Formula	Symmetry	Case	Theory	Remark	Result
ZrHfO4	Pc	Ag on the Hf site, M_tot = 1 μ_B at q = -2, M_tot = 0 μ_B at q = -3	HISS	this method missed its lab check	ε(2-/3-) − Ev 3.34 eV; Ec − ε(2-/3-) 3.16 eV
GaN	-	pair made of Si on the Ga site and the Ga vacancy, lowest-energy configuration for each charge state	r²SCAN	the spin is unsure; not checked against measurements	ε(0/-) − Ev 1.03 eV; pressure derivative of the (0/-1) level position above the valence-band maximum 0 meV/GPa; pressure coefficient of the depth of the (0/-1) charge transition level below the conduction band edge 36 meV/GPa
AlGa7As8	F-43m	Li on the Ga site, ordered alloy, 24g site, 4 As neighbours at a mean 2.46 Å	HSE06	spin-orbit coupling matters here, and is left out; may be too deep	ε(-/2-) − Ev 0.37 eV; Ec − ε(-/2-) 1.12 eV
beta-Ga2O3	-	pair made of Mg on the Ga site and Sn on the Ga site, lowest-energy configuration for each charge state	DD-r2SCAN	not checked against measurements	ε(+/0) − Ev 1.26 eV; pressure derivative of the (+1/0) level position above the valence-band maximum -8 meV/GPa; pressure coefficient of the depth of the (+1/0) charge transition level below the conduction band edge 53 meV/GPa